Simulation summary

Compound	Symmetry	Functional	Result
MgV4O8F4	P1	r2SCAN+U	elastic constant C11 137 GPa; elastic constant C12 37.3 GPa; elastic constant C13 40.8 GPa; elastic constant C22 100 GPa; elastic constant C23 25.0 GPa; elastic constant C33 111 GPa
monoclinic MgNi2As2	C2/m	DFT (r2SCAN)	elastic constant C46 -7.6 GPa
cubic IrPS	P2_13	DFT (r2SCAN)	elastic constant C11 459 GPa; elastic constant C12 77.3 GPa; elastic constant C44 113 GPa
monoclinic Y4GaAsS2	P2/m	DFT (r2SCAN)	elastic constant C44 68.7 GPa; elastic constant C55 64.7 GPa; elastic constant C66 46.3 GPa; elastic constant C15 -12.4 GPa; elastic constant C25 20.8 GPa; elastic constant C35 1.2 GPa